Compound & Space group & Method & Remark & E$_f$ [eV per atom] \\
\hline
Hg$_6$Zn$_3$Cd$_3$Se$_4$Te$_8$ & C2 & SOGGA & doubtful: it includes the strain energy of another functional's geometry & -0.27 \\
Zr$_3$Sb$_4$ & I4/mmm & LDA & doubtful: it includes the strain energy of another functional's geometry & -0.62 \\
ordered CoSi$_{0.25}$Ge$_{0.75}$ & Cm & PET-OMat-S (machine-learned potential) & - & -0.26 \\
Fe3Co3Ni2 & Fmmm & N12 & - & 0.01 \\